First-principles data

orthorhombic FePd3Pt5 (Imm2, orthorhombic), spins alternating (001) planes / r2SCAN / electronic density of states near the Fermi level (within about 0.4 eV): 0.936 states/eV per atom / max. atomic spin moment ms: 3.624 Bohr magnetons
OI2 (I41/amd), at 0.5 GPa / r2SCAN+D3(BJ) / electronic density of states near the Fermi level (within about 0.4 eV): 0.575 states/eV per atom